DFT results

When a Ba2Au(100) slab (No. 140) (t_film = 3.9 Å) is calculated with DFT-HSE06, the calculated E_gap is 0.00 eV. When a GaAlAsSb(010) slab (No. 25) (t_film = 18.8 Å) is calculated with HISS, the calculated E_gap is 1.34 eV. When a PtPd2Te6(10-11) slab (No. 148) (t_film = 11.3 Å) is calculated with DFT (LDA), the calculated E_gap is 0.00 eV. We ran DFT-r2SCAN on a Th2NSbO(100) slab (No. 119) (t_film = 12.0 Å) and found that its calculated E_gap is 0.00 eV. When a SrCuAs(11-20) slab (No. 187) (t_film = 10.4 Å) is calculated with DFT-HSE06, the calculated E_gap is 0.61 eV. We ran HISS+SOC on a ScPdAuZn(110) slab (No. 216) (t_film = 11.3 Å) and found that its calculated E_gap is 0.00 eV. When GaAl3P3Bi (R3m) is calculated with vdW-DF2, the calculated E_gap is 0.28 eV. When a Mg2HgZnS4(100) slab (No. 121) (t_film = 14.2 Å) is calculated with HISS+SOC, the calculated E_gap is 3.23 eV. We ran r²SCAN+D3(BJ) on a MgRh2Si(110) slab (No. 225) (t_film = 8.4 Å) and found that its calculated E_gap is 0.00 eV. When Zr4CuGa (No. 124) is calculated with DFT-PBEsol, the calculated E_gap is 0.00 eV. We ran DFT-HSE06 on a (110) film of CV2 (about 7 Å thick) and found that its calculated E_gap is 0.00 eV. We ran HISS on a CaScCuSe3(001) slab (No. 11) (t_film = 16.9 Å) and found that its calculated E_gap is 1.71 eV. When a thin film exposing the (100) face of RbIn4I5 (t_film ≈ 11 Å, surface ∥ parent {310}_cubic, outermost In → Au) is calculated with DFT-HSE06, the calculated E_gap is 2.19 eV. When Sc3Cu2Al (P4/mmm) is calculated with DFT-r2SCAN, the calculated E_gap is 0.00 eV. We ran DFT-HSE06 on Ni3AuSn2Bi (No. 1) and found that its calculated E_gap is 0.00 eV. We ran r²SCAN+D3(BJ) on Hf3S2Se3Te (No. 8) and found that its calculated E_gap is 0.38 eV. We ran DFT-HSE06 on a CsLiCu2Br4(100) slab (No. 23) (t_film = 9.8 Å) and found that its calculated E_gap is 4.04 eV. When a CsPb2F5(100) slab (No. 139) (t_film = 11.8 Å) is calculated with DFT-HSE06 (remark: doubtful: the cell's symmetry or starting geometry may have kept it from a lower structure), the calculated E_gap is 4.72 eV. We ran r²SCAN0 on CsPbI2Cl (No. 31) and found that its calculated E_gap is 4.40 eV. We ran PBEsol+DMFT on the (010) surface of MgNi5P2 (Immm) (6.4 Å film) and found that its calculated E_gap is 0.00 eV. When the (001) surface of CsC2N5 (C2/c) (6.0 Å film) is calculated with DFT-HSE06, the calculated E_gap is 6.07 eV. When ZrNbTe4 (No. 12) is calculated with HSE06+D3(BJ), the calculated E_gap is 0.00 eV. We ran DFT-HSE06 on a CaLaZn(110) slab (No. 107) (t_film = 10.2 Å) and found that its calculated E_gap is 0.00 eV. When a thin film exposing the (100) face of Au4Cu5Zn (thickness ≈ 13 Å, indices referred to the ordered cell) is calculated with DFT-HSE06, the calculated E_gap is 0.00 eV.